Calculations on Hf at the Σ3 (111)[1-10] symmetric tilt grain boundary of bcc Mo (0.69 nm² per solute atom) with RPBE (remark: the same calculation in r2SCAN missed its lab check) yield an E_seg,min (from a bulk Mo substitutional site, negative if bound) of -0.35 eV.
Calculations on Sn at the Mo/TiN coincidence phase boundary, (110) plane of Mo against the N-terminated (111) plane of TiN (solute coverage 1 atom per 0.98 nm², 14:13 coincidence cell, 0.8° rotation, TiN strained 0.2% and -2.7%) with PBEsol (remark: not checked against measurements; an idealized interface, with no sites tried inside the TiN) yield an E_seg,min (from a bulk Mo substitutional site, negative if bound) of -0.39 eV.